Simulation summary

r2SCAN meta-GGA predicts that kesterite-type Ag₂ZnGeS₄ has a percentage of the positive CTE contribution offset by negative-Grüneisen modes at 300 K (r2SCAN) of 22 %, an α_V/3 at 300 K (r2SCAN, full QHA) of 7.6 10⁻⁶/K and a thermoelastic relaxation strength at 300 K (r2SCAN) of 5.33 parts per thousand.
r2SCAN meta-GGA gives FeCo₇ [Fm3̄m] a percentage of the positive CTE contribution offset by negative-Grüneisen modes at 300 K (r2SCAN) of 0.00 % and an α_V/3 at 300 K (r2SCAN, full QHA) of 9.9 10⁻⁶/K.
r2SCAN meta-GGA predicts that beta-Sr₂GeN₂ has a percentage of the positive CTE contribution offset by negative-Grüneisen modes at 300 K (r2SCAN) of 1 % and an α_V/3 at 300 K (r2SCAN, full QHA) of 14.0 10⁻⁶/K.
r2SCAN meta-GGA predicts that Nb3Au [Pm-3n] has a percentage of the positive CTE contribution offset by negative-Grüneisen modes at 300 K (r2SCAN) of 0.00 %, an α_V/3 at 300 K (r2SCAN, full QHA) of 8.6 10⁻⁶/K and a (∂P/∂T)_V (high-T limit, r2SCAN) of 4.71 MPa/K.
r2SCAN meta-GGA predicts that Zr5Al3 [I4/mcm] has a percentage of the positive CTE contribution offset by negative-Grüneisen modes at 300 K (r2SCAN) of 0.00 %, an α_V/3 at 300 K (r2SCAN, full QHA) of 7.9 10⁻⁶/K and an absolute deviation of the average CLTE at 300 K from 21 × 10⁻⁶/K, calculated with r²SCAN of 13.3 10⁻⁶/K.
r2SCAN meta-GGA gives zincblende CdS [F4̄3m] a percentage of the positive CTE contribution offset by negative-Grüneisen modes at 300 K (r2SCAN) of 49 %, an α_V/3 at 300 K (r2SCAN, full QHA) of 4.2 10⁻⁶/K and an absolute deviation of the average CLTE at 300 K from 17 × 10⁻⁶/K, calculated with r²SCAN of 12.95 10⁻⁶/K. In the lab, CdS (hexagonal, P63mc) shows a linear thermal expansion coefficient of 4 10⁻⁶/K (300 K).
r2SCAN meta-GGA gives Nb₅Ge₃B [P6₃/mcm] a percentage of the positive CTE contribution offset by negative-Grüneisen modes at 300 K (r2SCAN) of 0.00 %, an α_V/3 at 300 K (r2SCAN, full QHA) of 7.8 10⁻⁶/K and a per-kelvin thermal expansion mismatch stress on a silicon wafer (using the r2SCAN expansivity) of 1.96 MPa/K.
r2SCAN meta-GGA gives La₂Ga₂Sn₃ [C2/m] a percentage of the positive CTE contribution offset by negative-Grüneisen modes at 300 K (r2SCAN) of 1 % and an α_V/3 at 300 K (r2SCAN, full QHA) of 15.8 10⁻⁶/K.
r2SCAN meta-GGA predicts that GaTi₃N₂ [P6₃/mmc] has a percentage of the positive CTE contribution offset by negative-Grüneisen modes at 300 K (r2SCAN) of 0.00 % and an α_V/3 at 300 K (r2SCAN, full QHA) of 8.3 10⁻⁶/K.
r2SCAN meta-GGA predicts that ZnScGaO₄ [R3m] has a percentage of the positive CTE contribution offset by negative-Grüneisen modes at 300 K (r2SCAN) of 13 % and an α_V/3 at 300 K (r2SCAN, full QHA) of 5.6 10⁻⁶/K.
r2SCAN meta-GGA predicts that Mg₆Cu₁₆Si₇ [Fm3̄m] has a percentage of the positive CTE contribution offset by negative-Grüneisen modes at 300 K (r2SCAN) of 0.00 %, an α_V/3 at 300 K (r2SCAN, full QHA) of 17.2 10⁻⁶/K and a r2SCAN-estimated thermal pressure coefficient αK_T at high temperature of 5.99 MPa/K.
r2SCAN meta-GGA gives FeCo₂ [P4/mmm] a percentage of the positive CTE contribution offset by negative-Grüneisen modes at 300 K (r2SCAN) of 0.00 % and an α_V/3 at 300 K (r2SCAN, full QHA) of 8.7 10⁻⁶/K.